Simulation summary

crystal  case  theory  remark  298 K reaction enthalpy [eV]
reaction Ni(iPr-dad)2(g) + 10 CH3CH2OH(g) → Ni(s) + 10 CH2CHOH(g) + 4 HCN(g) + 12 CH4(g)  iPr-dad: 1,4-diisopropyl-1,4-diazabutadiene  ωB97M-V with measured sublimation enthalpies  this method missed its lab check  7.63
reaction Ru(dmpd)2(g) + H2(g) → Ru(s) + 2 Hdmpd(g)  Hdmpd: 2,4-dimethyl-1,3-pentadiene, dmpd: 2,4-dimethylpentadienyl  ωB97M(2) with measured sublimation enthalpies  the same calculation in ωB97M-V missed its lab check  -0.60
reaction 1/2 [Cu(iPr-amd)]2(g) + 1/2 [Al(N(CH3)2)3]2(g) + 1/2 H2(g) → Cu(s) + Al(N(CH3)2)2(iPr-amd)(g) + HN(CH3)2(g)  iPr-amd: N,N'-diisopropylacetamidinate  ωB97M(2) with measured sublimation enthalpies  the same calculation in ωB97M-V missed its lab check  -0.24
reaction 3 Ni(iPr-amd)2(g) + AlCl3(g) + 3/2 H2(g) → Ni3Al(s) + 3 HiPr-amd(g) + 3 CH3CHCH2(g) + 3 CH3CCH(g) + 3 CH3CN(g) + 3 HCl(g) + 3 NH3(g)  HiPr-amd: N,N'-diisopropylacetamidine, iPr-amd: N,N'-diisopropylacetamidinate  ωB97M-V with measured sublimation enthalpies and rev-vdW-DF2's formation energy of the solid  this method missed its lab check  7.88
overall deposition reaction Rh(CH2CHCH2)3(g) + 3/2 CH3OH(g) → Rh(s) + 3 CH3CHCH2(g) + 3/2 HCHO(g)  -  ωB97M(2) with measured sublimation enthalpies  the same calculation in ωB97M-V missed its lab check  -0.28
reaction 2 Ni(acac)2(g) + 7 Al(C2H5)3(g) → Ni2Al3(s) + 4 Al(C2H5)2(acac)(g) + 13 C2H4(g) + 13/2 H2(g)  acac: acetylacetonate  ωB97M(2) with measured sublimation enthalpies and rev-vdW-DF2's formation energy of the solid  the same calculation in ωB97M-V missed its lab check  -0.77
reaction Ru(dmbd)(CO)3(g) + Al(CH3)3(g) → RuAl(s) + 9/4 CHCCCH(g) + 3 CO(g) + 29/4 H2(g)  dmbd: 2,3-dimethylbutadiene  ωB97M-V with measured sublimation enthalpies and rev-vdW-DF2's formation energy of the solid  this method missed its lab check  11.71
reaction of gaseous ScI3 with 5/2 SiH3Cl(g) to give solid ScSi, 3/2 SiI2(g), 5/2 H2(g) and 5/2 HCl(g)  -  CCSD(T) with measured sublimation enthalpies and rev-vdW-DF2's formation energy of the solid  -  4.10
the reaction Mo(C6H6)2(g) + 2 SiH2I2(g) → MoSi2(s) + C6H6(g) + 3 C2H2(g) + 4 HI(g)  -  ωB97M(2) with measured sublimation enthalpies and rev-vdW-DF2's formation energy of the solid  the same calculation in ωB97M-V missed its lab check  5.97
the reaction TaH3Cp2(g) + 2/3 Si3H8(g) → TaSi2(s) + 2 CpH(g) + 19/6 H2(g)  -  ωB97M-V with measured sublimation enthalpies and rev-vdW-DF2's formation energy of the solid  this method missed its lab check  -0.87
reaction Ir(EtCp)(chd)(g) + 39/4 O2(g) → Ir(s) + C6H6(g) + 7 CO2(g) + 11/2 H2O(g)  chd: 1,3-cyclohexadiene  ωB97M-V with measured sublimation enthalpies  this method missed its lab check  -42.55
Ni(CH2CHCH2)2(g) + AlI3(g) + 5/2 H2(g) → NiAl(s) + 2 CH3CHCH2(g) + 3 HI(g)  -  CCSD(T) with measured sublimation enthalpies and rev-vdW-DF2's formation energy of the solid  -  0.12
reaction Co(CH2CHCH2)(CO)3(g) + 1/2 CH3CH2OH(g) → Co(s) + 3/2 CH2CCH2(g) + 1/2 CH3CHO(g) + 3/2 CO2(g)  -  ωB97M-V with measured sublimation enthalpies  this method missed its lab check  -0.06
TiSi2(s) formation via TiBr4(g) + 2 SiH3Cl(g) → TiSi2(s) + 4 HBr(g) + 2 HCl(g)  -  CCSD(T) with measured sublimation enthalpies and rev-vdW-DF2's formation energy of the solid  -  3.60
deposition of W(s) from WCl5(g) and 5/2 CH3OH(g), releasing 5/2 HCHO(g) and 5 HCl(g)  -  ωB97M-V with measured sublimation enthalpies  this method missed its lab check  2.24
reaction NiCp(NO)(g) + 12/5 SiH2Cl2(g) → NiSi(s) + 4/5 CpH(g) + 7/5 SiCl2(g) + CO(g) + 2 HCl(g) + NH3(g)  -  ωB97M(2) with measured sublimation enthalpies and rev-vdW-DF2's formation energy of the solid  the same calculation in ωB97M-V missed its lab check  0.92
reaction Ni(EtCp)2(g) + Si2H6(g) → NiSi2(s) + EtCpH(g) + cyclo[C(CHCH3)CHCHCHCH](g) + 3 H2(g)  EtCpH: 1-ethylcyclopentadiene  ωB97M(2) with measured sublimation enthalpies and rev-vdW-DF2's formation energy of the solid  the same calculation in ωB97M-V missed its lab check  -0.28
reaction PtF6(g) + 3 Zn(C2H5)2(g) → Pt(s) + 3 Zn(g) + 6 C2H4(g) + 6 HF(g)  -  CCSD(T) with measured sublimation enthalpies  -  -5.08
1:1 reaction of gaseous Co2(CO)8 and SiH2I2 yielding solid Co2Si plus 8 CO and 2 HI in the gas phase  -  ωB97M(2) with measured sublimation enthalpies and rev-vdW-DF2's formation energy of the solid  the same calculation in ωB97M-V missed its lab check  8.21
reaction Co(CO)3(NO)(g) + Si2Cl6(g) + 4 H2(g) → CoSi2(s) + 3 CO(g) + 1/2 N2(g) + 6 HCl(g) + H2O(g)  -  ωB97M(2) with measured sublimation enthalpies and rev-vdW-DF2's formation energy of the solid  the same calculation in ωB97M-V missed its lab check  3.64